Within r²SCAN, Mg3CdTeS3 (R3m) (+0.5% uniaxial strain along [11-20]) is found to have a total (electronic + ionic) dielectric constant of 7.4.

MgCd<sub>3</sub>S<sub>4</sub> (No. 215) (-0.8% biaxial strain in the (001) plane) was studied in r²SCAN, where its E<sub>strain</sub> equals 0.482 meV/atom and its average in-plane stress (tensile positive) equals -0.396 GPa.

PbSi<sub>4</sub>GeC<sub>4</sub> (No. 8) was studied in GGA-PBEsol, where its formation enthalpy equals 0.32 eV/atom.

Ca<sub>2</sub>Co<sub>2</sub>CSi (No. 12) was studied in HSE, where its DOS near E<sub>F</sub> (about ±0.4 eV) equals 0.256 states/eV per atom.

Within r²SCAN, SrIr<sub>2</sub>Si<sub>2</sub> (No. 139) is found to have an ab-plane electron-phonon resistivity at 300 K of 18.80 uOhm cm, an e-ph resistivity at 300 K (I ∥ c) of 11.05 uOhm cm, a total EPC strength λ of 0.231 and an electron mean free path at 300 K of 14.18 nm.

Ba<sub>2</sub>SrRuO<sub>6</sub> (No. 87) was studied in PBEsol+SOC (remark: not the ground state), where its DOS near E<sub>F</sub> (about ±0.2 eV) equals 0.541 states/eV per atom, its maximum site-projected spin moment equals 1.214 μB and its maximum magnitude of the site-projected orbital moment equals 0.068 μB.

Mn2FeAl3 (P4/mmm) was studied in r²SCAN (remark: doubtful: it relaxed to a cell whose proportions differ from the given one's by over 8%), where its magnetic moment equals 1.09 μB per atom.

AcRhH<sub>6</sub> (No. 166) (-3% biaxial strain in the (0001) plane, other dimensions held) was studied in r²SCAN, where its calculated band gap E<sub>g</sub> equals 2.60 eV.